First-principles data

[MACE-MPA-0 (machine-learned potential)] tetragonal ScLaRu2Sn2 (P4mm): elastic constant C44 = 4.05 GPa, Poisson's ratio (Hill average) = 0.362
[PBEsol] cubic ZrNbMoIr (F-43m): elastic constant C44 = 82.42 GPa, Drude plasma energy (mean over directions) = 3.676 eV, resistivity times mean free path, ρλ (mean over directions) = 19.77 10⁻¹⁶ Ω m², Poisson's ratio (Hill average) = 0.307, longitudinal speed of sound in a polycrystal = 5.537 km/s, transverse speed of sound in a polycrystal = 2.921 km/s
[PET-OMat-S (machine-learned potential)] tetragonal Co4Ga3Ge (P4/mmm): elastic constant C44 = 70.35 GPa, Poisson's ratio (Hill average) = 0.371, longitudinal speed of sound in a polycrystal = 5.003 km/s, transverse speed of sound in a polycrystal = 2.263 km/s, elastic Debye temperature = 330.9 K
[PET-OMat-S (machine-learned potential)] tetragonal TaPtAl (I4mm): elastic constant C44 = 120.1 GPa, Poisson's ratio (Hill average) = 0.316, longitudinal speed of sound in a polycrystal = 4.597 km/s, transverse speed of sound in a polycrystal = 2.383 km/s, elastic Debye temperature = 316.4 K